Simulation summary

Formula, Space group, Method, Directionally averaged hole effective mass (harmonic mean) [mₑ], Hill shear modulus [GPa], Polycrystalline Young's modulus (Hill) [GPa], Maximum zone-centre phonon frequency ω_max of the modelled cell [cm^-1], Mixing energy relative to TiNBr and HfNBr in the R-3m structure [meV per atom], Poisson's ratio (Voigt–Reuss–Hill average)
HfTiN2Br2, P2/m, HSE06+D3(BJ), 0.886, 29.30, 76.56, 743.8, 18.00, 0.306